{"compound": "bare Cu(111)", "system": "reaction Ru(tmm)(CO)3 → C7H5O3Ru* + H* (by C-H scission; Ru(tmm)(CO)3 = tricarbonyl(trimethylenemethane)ruthenium), 0.88 nm² cell, gas at 10 Pa", "method": "transition-state theory on optB88-vdW//r²SCAN+rVV10", "remark": "r2SCAN+rVV10 missed its lab check on sticking probabilities; a lower, reacted state exists", "Arrhenius activation energy Ea with the adsorbed state as initial state, T = 250 °C [eV]": 0.65, "decadic logarithm of the rate coefficient in s⁻¹ for reaction out of the adsorbed state at 250 °C": 7.6, "log10 of the reverse rate constant in s⁻¹ at 250 °C": 9.3, "decadic logarithm of the reaction probability per incident molecule at 250 °C": -9.5}
{"compound": "TiN (100), bare", "system": "full inhibitor layer of (dimethylamino)dimethyl(octyl)silane (bound by SiMe2(nOct)(NMe2) → SiC12H28N* + ½ H2), 1.78 nm² cell, 1.1 molecules per nm²", "method": "rev-vdW-DF2//r²SCAN+rVV10", "remark": "r2SCAN+rVV10 missed its lab check on layers' densities and losses; this layer may not form", "average reaction energy per molecule [eV]": -0.95}